Computed values

With PBEsol, we obtain for a neutral Cu vacancy (next to 1 Cu and 11 Pd) in Pd13Cu3 in Amm2 (32-atom cell, Pd-rich) a formation energy of 1.5 eV.
Calculations on Ca2 Pd1 Pt1 in P4/mmm with r2SCAN yield a lattice parameter a of 4.921 Å and a unit cell dimension c of 3.498 Å.
With HSE06, we obtain for the (100) surface of LaPdGe2Si in I4mm (4.4 Å film) a WF of 4.3 eV.
Calculations on the Au2 Ge4 Y3 (1 1 0) surface in C2/m (8.0 Å thick layer) with LDA yield a density of electronic states g(E) within roughly 0.2 eV on either side of the Fermi level of 0.305 states/eV per atom.
Calculations on a neutral gallium antisite on the germanium site (Ga_Ge) (5-fold site) in Ag1 Ba2 Ga4 Ge3 in P-4m2 (relative to the pure elements, supercell of 30 atoms) with HSE06 (remark: doubtful: it includes the strain energy of another functional's geometry) yield a formation energy of -0.2 eV.
With r2SCAN, we obtain for a neutral radium-site vacancy (V_Ra) in Ca1 O6 Ra2 Se1 in Fm-3m (simulation box of 40 atoms) an average outward breathing displacement of the defect's nearest neighbours of 0.067 Å and a displacement d_max of the most displaced host atom of 0.153 Å.
Calculations on a neutral scandium-site vacancy (V_Sc) in Ge2 La2 N1 Sc2 in I4/mmm (simulation box of 35 atoms) with PBEsol yield a density of electronic states g(E) within roughly 0.4 eV on either side of the Fermi level of 0.496 states/eV per atom.
With PBEsol, we obtain for CoNi3 in Imm2 a mean atomic volume of 10 Å³/atom.